First-principles data

an extra Co atom in phosphosilicate glass with one P to eight Si, charge +1, mean over cells by HSE06 on r²SCAN geometries (remark: not checked against measurements; the glass is a bond-switching model) → barrier to migrate 10 Å from its lowest site 1.08 eV
added Ag atom in a-TiO2, charge +1, mean over cells by DFT-r2SCAN (remark: not checked against measurements; a learned potential made the glass; a lower path may be missing) → barrier to migrate 10 Å from its lowest site 1.70 eV
an extra Ge atom in amorphous SiBCN with 8% H, charge 0, mean over cells by DFT-r2SCAN (remark: not checked against measurements; the glass is a bond-switching model; the guest binds to a flaw of the glass in some cells; a lower path may be missing) → barrier to migrate 10 Å from its lowest site 2.74 eV